Calculated properties

* Mg3Sc4Cu (P4/mmm), (110) surface, 4.6 Å film: HSE06 work function 3.51 eV
* LaAu, film with its surfaces parallel to the (001) planes, approx. thickness 9 Å, Si instead of the outermost Au: HSE06 work function 2.80 eV
* SrCa2Al, film with its surfaces parallel to the (110) planes, about 8 Å thick, orientation given in the ordered crystal's axes, with scandium in place of the outermost calcium: r2SCAN work function 3.08 eV
* Co3Ga2Ge2 (Immm), (100) surface, 9.7 Å film: r2SCAN work function 4.77 eV
* ScInAlN3 (C2/c), (010) surface, 4.7 Å film: r2SCAN work function 5.00 eV
* Au2AgZn (R-3m), (11-20) surface, 4.3 Å film: HSE06 work function 4.36 eV
* Pt2Zn4AlSi (P-6m2), (11-20) surface plane, 10.4-Å-thick slab: r2SCAN work function 4.77 eV
* RhIn2, film with its surfaces parallel to the (10-10) planes, approx. thickness 13 Å, Al instead of the outermost In: HSE12s work function 4.34 eV
* SrYGa4 (I-4m2), (100) surface, 4.2 Å film: r²SCAN+SOC work function 3.33 eV
* BaAsF (Cmcm), (001) surface plane, 8.7-Å-thick slab: optPBE-vdW work function 3.15 eV
* TaNiGa (P-62m), (10-10) surface plane, 21.7-Å-thick slab: r2SCAN work function 4.28 eV
* SrPdZnSn2, film with its surfaces parallel to the (100) planes, about 9 Å thick, orientation given in the ordered crystal's axes, with platinum in place of the outermost palladium: HSE06 work function 3.93 eV
* LaPd4Sn6, film with its surfaces parallel to the (001) planes, about 10 Å thick, orientation given in the ordered crystal's axes, with germanium in place of the outermost tin: r2SCAN work function 4.59 eV
* Ni3Sn2Sb (Cmcm), (100) surface plane, 5.9-Å-thick slab: HSE06 (remark: doubtful) work function 4.44 eV
* SrZn, film with its surfaces parallel to the (001) planes, approx. thickness 12 Å, Hg instead of the outermost Zn: optB88-vdW work function 1.51 eV
* PuRh3 (Pm-3m), (111) surface plane, 11.4-Å-thick slab: PBEsol work function 4.11 eV